Simulation summary

We ran r2SCAN+rVV10 on Rb₂HoTmSe₄ (P2/m) and found that its ΔEf is -2.03 eV per atom.

We ran r2SCAN on Sm₅Ge₃C (P6₃/mcm) and found that its unscreened plasma frequency is 1.71 eV, its vF,rms is 1.74 ×10⁵ m/s, its figure of merit ρ0λ is 33.3 ×10⁻¹⁶ Ω m², its lowest Drude plasma frequency is 0.96 eV, its maximum Drude plasma frequency is 2.62 eV and its electrical resistivity times electron mean free path (ρ·λ) for transport along the best axis is 15.1 ×10⁻¹⁶ Ω m².

We ran r2SCAN+rVV10 on Na₄Si₂Te₅ (P-1) and found that its calculated lowest direct bandgap including spin-orbit interaction is 2.00 eV.

We ran r2SCAN on Sc₂Cu₂Zn (Immm) and found that its elastic stiffness constant C11 is 141 GPa, its elastic stiffness constant C12 is 87.0 GPa, its elastic stiffness constant C13 is 80.5 GPa, its elastic stiffness constant C22 is 128 GPa, its elastic stiffness constant C23 is 78.9 GPa and its elastic stiffness constant C33 is 118 GPa.

We ran r2SCAN+U on Na3VF6 (P21/c) and found that its average vanadium spin moment with its induced spin polarisation included is 2 Bohr magnetons.

We ran r2SCAN shifted to the HSE06 gap on zirconium(IV) molybdate (P-3m1) and found that its real part of the refractive index at 589 nm with the electric field perpendicular to c is 2.01 and its c-axis refractive index at 589 nm is 2.07.

When Cs₅Au₄I (P4/mmm) is calculated with HSE06, the calculated lowest direct bandgap is 2.19 eV, the calculated E_gap with SO coupling is 1.52 eV and the calculated lowest direct bandgap including spin-orbit interaction is 1.89 eV.

When PdPt₈In₂ (Immm) is calculated with r2SCAN, the N(EF) is 0.83 per eV per atom.